Computed values

According to DFT-HSE06, CsK$_{2}$NaAu$_{2}$As$_{2}$ (Pm, #6) has an average distance between K and its 15 nearest neighbours of 3.770 Å and an average distance between Cs and its 15 nearest neighbours of 3.825 Å.

At the DFT-PBEsol level, Rb2KNaCu2As2 (Pm) shows an average distance between K and its 15 nearest neighbours of 3.689 Å and an average distance between Na and its 15 nearest neighbours of 3.647 Å.